Calculated properties

Crystal	Space group	Method	Result
gillespite II (BaFeSi4O10)	-	r2SCAN+U	mean on site force constant (Ba) 88 N/m; mean on site force constant (Fe) 199 N/m; mean on site force constant (Si) 770 N/m; mean on site force constant (O) 359 N/m
K2NiF4-type Cs2CdCl4	-	r2SCAN+rVV10	mean on site force constant (Cs) 27 N/m; mean on site force constant (Cd) 97 N/m; mean on site force constant (Cl) 47 N/m
Ba3Rh2O9	R-3c, #167	r²SCAN	mean on site force constant (Ba) 79 N/m; mean on site force constant (Rh) 659 N/m; mean on site force constant (O) 174 N/m
Ge2TeS	P21/m, #11	r²SCAN	mean on site force constant (Ge) 70 N/m; mean on site force constant (Te) 75 N/m; mean on site force constant (S) 83 N/m
C2H3O3PPb	R-3, #148	r2SCAN+rVV10	mean on site force constant (Pb) 120 N/m; mean on site force constant (H) 220 N/m; mean on site force constant (C) 767 N/m; mean on site force constant (P) 928 N/m; mean on site force constant (O) 311 N/m
Na2ZnS2	Ibam	r²SCAN	mean on site force constant (Na) 32 N/m; mean on site force constant (Zn) 111 N/m; mean on site force constant (S) 97 N/m
Ba2SrTeO6	C2/m	r²SCAN	mean on site force constant (Ba) 84 N/m; mean on site force constant (Sr) 174 N/m; mean on site force constant (Te) 737 N/m; mean on site force constant (O) 184 N/m
CdBeSe2	Pmc21, #26	r²SCAN	mean on site force constant (Cd) 96 N/m; mean on site force constant (Be) 99 N/m; mean on site force constant (Se) 134 N/m
LaRuGe	P4/nmm, #129	r²SCAN	mean on site force constant (La) 84 N/m; mean on site force constant (Ru) 173 N/m; mean on site force constant (Ge) 149 N/m
MgInGaSe4	I-4, #82	r2SCAN+rVV10	mean on site force constant (Mg) 95 N/m; mean on site force constant (In) 145 N/m; mean on site force constant (Ga) 158 N/m; mean on site force constant (Se) 122 N/m
Y2RuO6	P21/c	r²SCAN	mean on site force constant (Y) 181 N/m; mean on site force constant (Ru) 613 N/m; mean on site force constant (O) 190 N/m
CeAu2Al2	P4/nmm	r²SCAN	mean on site force constant (Ce) 80 N/m; mean on site force constant (Au) 104 N/m; mean on site force constant (Al) 110 N/m
Ba3SrSn2	Ibam, #72	r²SCAN	mean on site force constant (Ba) 39 N/m; mean on site force constant (Sr) 55 N/m; mean on site force constant (Sn) 52 N/m
KGd(SO4)2·H2O	P21/c	r²SCAN	mean on site force constant (K) 29 N/m; mean on site force constant (Gd) 226 N/m; mean on site force constant (H) 281 N/m; mean on site force constant (S) 1245 N/m; mean on site force constant (O) 387 N/m
zinc-blende InN	-	r²SCAN	mean on site force constant (In) 230 N/m; mean on site force constant (N) 222 N/m
Ba4Mn3O10	Cmce, #64	r2SCAN+U	mean on site force constant (Ba) 105 N/m; mean on site force constant (Mn) 440 N/m; mean on site force constant (O) 177 N/m